Within PBEsol, the (010) Sn₂CuAu surface (Imm2) (10.5-Å-thick slab) is found to have an avg. NN distance rNN of 2.632 Å, a slab thickness between the outermost nuclei of 10.15 Å and a minimum atomic pair distance r_min of 2.473 Å.
Within PBEsol, the (10-10) wurtzite indium antimonide surface (P6₃mc) (4.0-Å-thick slab) is found to have an avg. NN distance rNN of 2.804 Å, a slab thickness between the outermost nuclei of 2.233 Å and a minimum atomic pair distance r_min of 2.804 Å.